Computed values

- In4P2AsSb (P-4m2), +0.75% biaxial strain in the (001) plane: PBE+D3(BJ) cell volume per atom 29 Å³/atom
- silver scandium telluride AgScTe2 (P-4m2), pressurized to 1 GPa: PET-OMat-S (machine-learned potential) cell volume per atom 34 Å³/atom